NbWO₄ [P2₁/c], +1.5% shear deformation between [010] and [001]
functional: DFT (PBE)
theoretical band-gap energy: 0.00 eV